{"compound": "amorphous InGaZnO4 (cooled at 3 K/ps)", "system": "O atom (bonded to 2 Ga and 1 Zn; 3.94 Å from the defect) at an O vacancy holding two H (charge 0; as two H on metals; the missing O was bonded to 2 In and 1 Zn; nearest metals In at 2.0 Å, In at 2.1 Å, Zn at 2.2 Å, Ga at 2.9 Å and Zn at 3.3 Å)", "method": "LAK on r2SCAN geometries", "remark": "such values missed their lab check; a learned potential made the glass; the sign means little, as η is near 1", "¹⁷O C_Q [MHz]": -4.50}